First-principles data

With MS2, we obtain for Y2Co3Ge (R-3m) a density of states within about 0.4 eV of the Fermi level of 0.971 states/eV per atom. Calculations on Nb4W2Mo3 (P-3m1) with DFT (r2SCAN) yield a resistivity at 300 K of 5.1 μΩ cm. Calculations on InZn2 (R-3m) with DFT (PBEsol) (remark: doubtful: the cell is unstable against strain in DFT) yield an elastic constant C11 of 47.08 GPa, an elastic constant C12 of 63.32 GPa, an elastic constant C13 of 46.35 GPa, an elastic constant C33 of 90.62 GPa and an elastic constant C44 of 19.83 GPa. With DFT (r2SCAN), we obtain for W4AlGe (I422) (keeping the Ta4AlGe lattice) a density of states within about 0.2 eV of the Fermi level of 0.713 states/eV per atom.